{"compound": "MgCdSe2", "space_group": "P4/mmm", "method": "WC", "volume [Å³ per atom]": 22}
{"compound": "N5 Ta4 V1", "space_group": "P-6m2, hexagonal", "method": "SevenNet-l3i5 (machine-learned potential)", "C44 [GPa]": 36.26, "polycrystalline Poisson's ratio ν (Hill average)": 0.370, "longitudinal acoustic velocity (polycrystalline average) [km s⁻¹]": 5.954, "aggregate shear-wave velocity V_S [km s⁻¹]": 2.701, "θ_D from elastic constants [K]": 410.8}
{"compound": "Al2 Pt1", "space_group": "I4/mcm, tetragonal", "system": "on the lattice of Al2Cu", "method": "r2SCAN", "density of states within about 0.4 eV of the Fermi energy [states/eV per atom]": 0.289, "unscreened plasma energy averaged over polarisation directions [eV]": 7.164, "basal-plane Drude plasma energy ħω_p [eV]": 7.613, "c-axis Drude plasma frequency [eV]": 6.168, "directionally averaged resistivity–mean free path product [10⁻¹⁶ Ω m²]": 9.796, "product of resistivity and electron mean free path in the ab plane [10⁻¹⁶ Ω m²]": 9.001}
{"compound": "Ge1 La2 P1 Te2 Y2", "space_group": "P2/m, monoclinic", "method": "HSE06", "formation energy per atom [eV per atom]": -1.6}
{"compound": "ordered SrGe2Te2.5S0.5", "space_group": "C2/m, monoclinic", "method": "optB88-vdW", "formation energy per atom [eV per atom]": -0.7}
{"compound": "C1 Ge4 Sn1", "space_group": "I-4m2, tetragonal", "method": "SOGGA", "density of states within about 0.2 eV of the Fermi energy [states/eV per atom]": 0.257}
{"compound": "SrPt2Zn3", "space_group": "P6/mmm", "system": "+3.38% shear strain between [11-20] and [1-100]", "method": "r2SCAN", "density of states within about 0.2 eV of the Fermi energy [states/eV per atom]": 0.333, "strain energy [meV atom⁻¹]": 2.745, "shear stress [GPa]": 1.387}
{"compound": "TiAu4", "space_group": "I4/m", "method": "EAM (force field)", "volume [Å³ per atom]": 17}